compound	case	theory	⟨d(Hf-O)⟩ to the surface before the kick [Å]	⟨d(Hf-F)⟩ to the surface before the kick [Å]	initial Bader charge of the Hf recoil atom [e]	mean Bader charge ⟨q_F⟩ of its bonding partners before the recoil [e]	mean Bader charge ⟨q_O⟩ of its bonding partners before the recoil [e]
(001)-oriented fluorinated monoclinic HfO2 with 7.6 bridging F per nm²	recoil ejection of Hf from the surface, kick 25° from the outward normal at a random open azimuth to the Hf atom, which has 4 Hf-O and 2 Hf-F bonds to the surface and lies 1.13 Å below the highest atom, 1.06 nm² cell at 0 K	r²SCAN	2.05	2.10	2.63	-0.74	-1.28